Simulation summary

compound	case	theory	remark	result
(001) face of bare monoclinic HfO2	ordered monolayer of the carboxylic acid C7HF5O2 (R-COOH → RCOO* + H*, R = pentafluorophenyl, H* on a surface anion), surface density 2.53 molecules per nm², 2 in each cell	BEEF-vdW on rev-vdW-DF2 geometries	this kind of calculation missed its lab check; such changes were mostly too negative; the surface may rebuild to a lower form; includes a rearrangement of the surface	Φ_coated − Φ_uncoated (step in E_vac at zero band bending) -0.79 eV
OH-terminated α-cristobalite SiO2(101) with 4.9 single Si-OH groups per nm²	band of the rock of CH3 bonded to O (6 modes per cell) at the reacting site after the step Hf-O-H* + Ti(OMe)4 → Hf-O-Ti(OMe)3* + MeOH (earlier: HfCl4 binds at O-H and loses Cl as HCl, then H2O replaces the grafted group's Cl with OH, releasing HCl (three times)), 1.6 nm² supercell	r2SCAN+rVV10	such values missed their lab check in r2SCAN+rVV10; the product may have lower forms	lowest harmonic normal-mode frequency within the band 1160 cm-1; ν̃_harm of the band's highest-wavenumber component 1185 cm-1